Calculated properties

We ran r2SCAN+rVV10 on the reaction [C2H3O2]* + Ru(C6H6)(chd) → [C2H3O2]Ru(C6H6)* + chd (Ru(C6H6)(chd) = (benzene)(1,3-cyclohexadiene)ruthenium) at a full inhibitor layer of acetic acid (bound by AcOH + NH2* → C2H3O2* + NH3; 4.3 per nm²) on non-crystalline Si₃N₄ with 4.3 surface NH₂ and 4.3 surface NH per square nanometer (1.16 nm² cell) (remark: not checked against measurements; its edge-sharing tetrahedra may be unusually reactive; one patch of a glass that a learned potential made; the slab has a lower form) and found that its ΔE, separated reactants → separated products is 1.47 eV.
When ZrO₂ in the monoclinic P21/c phase (clamped to the polar phase's (001) plane at -1% biaxial strain, in its own lowest orientation) is calculated with DFT-LDA (remark: not checked against measurements), the orientationally averaged static dielectric constant, clamped cell is 19.0, the out-of-plane static dielectric constant (constant strain, long axis parallel to the film normal, twofold axis perpendicular to it) is 15.8, the average high-frequency dielectric constant ε_∞ is 5.33, the smallest principal component of the clamped static dielectric tensor is 15.6, the intermediate principal clamped static permittivity ε^S is 20.0 and the highest principal static k value at fixed strain is 21.3.
When the perovskite polymorph of SrTiO₃ ((110) film clamped to the lattice of SrVO3, space group Imm2, pseudocubic axes a ≤ b) is calculated with r2SCAN+rVV10 (remark: this method missed its lab check; functionals disagree on whether it's polar; the cell is polar, so this may be a frozen ferroelectric's response; r2SCAN+rVV10 missed a lab check of how strain shifts anatase's soft mode; omits the quantum motion that keeps real SrTiO3 non-polar), the soft phonon frequency for polarization along a is 46 cm⁻¹, the frequency of the soft mode polarized along b is 46 cm⁻¹, the frequency of the soft mode polarized along c is 149 cm⁻¹, the fraction of the a-axis ionic permittivity due to the soft mode is 0.73, the fraction of the b-axis ionic permittivity due to the soft mode is 0.73 and the ratio of the soft-mode dielectric strength to the ionic permittivity along c is 0.83.
We ran r2SCAN+rVV10 on the reaction HfCp(NMe2)3 → C11H22HfN3* + H* (by C-H scission; HfCp(NMe2)3 = (cyclopentadienyl)tris(dimethylamido)hafnium) at a full inhibitor layer of benzenethiol (bound by PhSH → C6H5* + S* + ½ H2; 1.9 per nm²) on clean Ru(0001) (1.57 nm² cell) (remark: not checked against measurements; the inhibitors move aside, over an unknown barrier) and found that its E_TS relative to the separated reactants is 1.20 eV, its E_TS − E_IS, with the adsorbed state as initial state (IS) is 2.15 eV and its change in transition-state energy due to the inhibitor (inhibited − uninhibited, most favorable site on each) is 4.25 eV.
When an O atom (bonded to 3 In and 1 Ga at 1.90 to 2.62 Å) in amorphous In-Ga-Zn oxide (In:Ga:Zn = 2:3:1) (defect-free, quenched sample 2) is calculated with HSE06 on r2SCAN geometries (remark: such values missed their lab check; a learned potential made the glass), the ¹⁷O quadrupolar coupling constant C_Q is 4.39 MHz.
When an isolated system of one neutral neon atom and one neutral hafnium atom (lowest electronic state found, spin-unrestricted) is calculated with scalar-relativistic r2SCAN, the ⟨S²⟩(R = 2 Å) is 2.18, the ⟨S²⟩(R = 2.2 Å) is 2.17, the ⟨S²⟩(R = 2.4 Å) is 2.10, the ⟨S²⟩(R = 2.6 Å) is 2.11, the ⟨S²⟩(R = 2.8 Å) is 2.12 and the ⟨S²⟩(R = 3 Å) is 2.02.
When an O atom (bonded to 1 In, 1 Ga and 1 Zn at 1.82 to 2.08 Å) in amorphous InGaZnO4 of low density (5.24 g/cm³) (defect-free, quenched sample 7) is calculated with LAK on r2SCAN geometries (remark: such values missed their lab check; a learned potential made the glass), the ¹⁷O quadrupolar coupling constant C_Q is 3.86 MHz.
We ran harmonic transition-state theory on RPBE//rev-vdW-DF2 on the reaction BC* → B* + C* on Al/Ir-terminated IrAl(110) and found that its base-10 logarithm of the forward reaction rate constant in s⁻¹ at 200 °C is -1.5, its base-10 logarithm of the forward reaction rate constant in s⁻¹ at 300 °C is 1.1, its base-10 logarithm of the forward reaction rate constant in s⁻¹ at 400 °C is 2.9 and its common logarithm of the rate constant of the back reaction in s⁻¹ per site, at 300 °C and unit coverages is 3.0.
We ran HSE06 on r2SCAN geometries on an O atom (bonded to 4 In; 3.28 Å from the defect) at an O vacancy (charge 0; the missing O was bonded to 1 In and 2 Zn; nearest metals In at 1.7 Å, Zn at 1.7 Å, Zn at 2.6 Å, In at 3.5 Å and In at 3.6 Å) in amorphous ternary oxide containing indium and zinc in a mole ratio of 5 to 1 (remark: such values missed their lab check; a learned potential made the glass) and found that its ¹⁷O quadrupolar coupling constant C_Q is -2.48 MHz.
We ran vdW-DF2 on atomic chlorine adsorbate on unpassivated TiC(100) (coverage 0.82 per nm²) (remark: the same calculation in r2SCAN+rVV10 missed its lab check) and found that its electronic adsorption energy ΔE_ads, exothermic negative is -2.64 eV and its energy of adsorption from half an isolated Cl₂ molecule is -1.50 eV.
When Zr(NEtMe)4 adsorbed on bare Pt(111) (coverage 0.60 per nm², intact) is calculated with r2SCAN+rVV10, the surface preparation energy (distortion to the adsorption geometry) is 0.30 eV, the E_def(adsorbate) is 3.11 eV, the adsorbate-surface interaction energy E_int at the adsorbed geometry is -7.75 eV and the adsorption energy contribution from nonlocal vdW correlation is -1.59 eV.
We ran RPBE on a single Ir adatom on 3% biaxially tensile-strained Rh(111) (remark: not checked against measurements; functionals disagree on its spin) and found that its lowest hopping diffusion barrier is 0.403 eV.
We ran r2SCAN+rVV10//rev-vdW-DF2 on the Mo(321) surface reaction CpH_ads → Cp_ads + H_ads (remark: not checked against measurements) and found that its ΔE_rxn (species adsorbed separately) is -1.17 eV.
We ran ωB97X-D3(BJ) on gaseous RhCp(C4H6) (name: (butadiene)(cyclopentadienyl)rhodium) and found that its ZPVE is 4.752 eV.
We ran r²SCAN on a platinum dopant on a gallium site in Ga1 N1 (in its lowest form at each charge) (remark: not checked against measurements) and found that its P_min (q = -1, E_F at VBM), lowest principal value of the elastic dipole tensor P_ij (P > 0 for expansion) is 4.2 eV, its middle eigenvalue of the elastic dipole tensor, charge state -1, E_F at the valence band maximum (positive for lattice expansion) is 4.2 eV and its P_max(q = -1, E_F = E_VBM), largest eigenvalue of the elastic dipole tensor (positive = expansion) is 15.4 eV.
We ran r2SCAN on r2SCAN+rVV10 geometries on the reaction Si-N + NH3 → Si-NH2 + H-N of one molecule with one Si-N bond in hydrogenated a-SiCN containing 39 atom % H (Si₃₆N₂₂C₂₈H₅₄ supercell) (at one 1.72 Å bond picked as typical, with the attacked Si bonded to 3 N and 1 C, and the leaving N to 1 H and 2 Si at angles of 118° and 128° to the bond) (remark: barely checked against measurements; the glass is a bond-switching model; other bonds change too; probably about 0.2 eV too low, to judge by coupled cluster on molecules; the highest of 2 saddles) and found that its saddle-point energy (isolated molecule + pristine glass taken as zero) is 3.21 eV and its energy barrier relative to the most stable pre-reaction complex at the bond is 2.67 eV.